amorphous mixed oxide of indium, gallium and zinc in the atomic proportions 2:3:1, In atom (with a share of the trapped electrons; neighbours O at 2.16, 2.21, 2.22, 2.30 and 2.38 Å; nearest metal Ga at 2.72 Å; 2.41 Å from the defect) at an O vacancy (charge 0; the missing O was bonded to 2 In and 1 Ga; nearest metals Ga at 1.5 Å, In at 2.4 Å, In at 2.5 Å, Zn at 2.9 Å and Ga at 2.9 Å) / r2SCAN (remark: a learned potential made the glass) / defect-induced increase in the s-electron population of the atom's sphere: 0.09
wurtzite gallium(III) nitride (No. 186), Mn_Ga–V_Ga, charge 0, spin 5/2, about Cs symmetry, nucleus: Ga with 4 N at 1.95 Å, 3.19 Å from the atom with the most spin, mean of 2 alike / HSE06 (remark: may be spin-contaminated) / ⁶⁹Ga nuclear quadrupole coupling eQV_zz/h: -2.03 MHz / η_Q: 0.28 / spin-up minus spin-down electron count in the atom's Voronoi cell: 0.008 electrons / s-orbital spin population in the atom's PAW sphere: 0.002 electrons / p-orbital spin population in the atom's PAW sphere: 0.004 electrons / d-orbital spin population in the atom's PAW sphere: 0.002 electrons